DFT results

* clean (0001) face of Al2O3 in the alpha phase, surface O atom (bonded to 3 Al, and to S of the adsorbate; 0.1 Å below the adsorbate-free surface's top heavy atom) beside adsorbed atomic S, adsorbate coverage of 0.73 per nm²: r2SCAN+rVV10 min. O-Al bond distance 1.84 Å, max. O-Al bond distance 2.01 Å, substrate–adsorbate bond distance d(O–S) 1.81 Å